Simulation summary

LAK on r2SCAN geometries gives an O atom (bonded to 3 In; 2.88 Å from the defect) at an O vacancy holding one H (charge +1; as H on metal; the missing O was bonded to 3 In and 1 Ga; nearest metals Ga at 1.9 Å, In at 2.2 Å, In at 2.4 Å, In at 2.6 Å and Ga at 3.6 Å) in a-InGaZnO₄ (remark: such values missed their lab check; a learned potential made the glass) a C_Q(¹⁷O) of 3.78 MHz.